With optB86b-vdW, we obtain for a parallel bilayer of CdI2-type ZnBr2 sliding from AbC AbC to AbC BcA stacking (sites lettered from the bottom, anions in capitals) (remark: not checked against measurements; sensitive to the choice of valence shells) an interlayer binding energy (AbC AbC stacking) of 16.93 meV/Å², a sliding activation energy out of AbC AbC stacking of 12.65 meV per unit cell, an area-normalised sliding barrier from the AbC AbC stacking of 1.047 meV/Å², a sliding barrier out of AbC BcA stacking of 10.18 meV per unit cell and a peak interlayer shear stress (AbC AbC start) of 231 MPa.

With optB86b-vdW, we obtain for an antiparallel two-layer stack whose upper MgCl2 layer glides over the lower HfS2 layer from AbC AcB to AbC BaC stacking order (stacking notation starts at the bottom, capitals mark anions, common in-plane lattice imposed on the layers) (remark: not checked against measurements; this method probably binds layers somewhat too strongly) an E_b (AbC AcB stacking) of 18.04 meV/Å², an interlayer sliding barrier, starting from the AbC AcB stacking of 14.34 meV per unit cell, a ΔE_b/A for sliding out of AbC AcB stacking of 1.266 meV/Å² and an interlayer sliding barrier, starting from the AbC BaC stacking of 7.33 meV per unit cell.

With DFT (LDA), we obtain for a parallel bilayer of MoGe2N4 sliding from AbBcBbA BcCaCcB to AbBcBbA CaAbAaC stacking (sites lettered from the bottom, anions in capitals) (remark: not checked against measurements; the LDA lacks long-range dispersion) an E_b of 10.07 meV/Å².

Calculations on a 7-layer stack of H-MoTe2 in AbA BcB CaC AbA BcB CaC AbA stacking (stacking notation starts at the bottom, capitals mark anions) with optB86b-vdW (remark: not checked against measurements; sensitive to the choice of valence shells) yield an interlayer adhesion energy per interface of 24.98 meV/Å².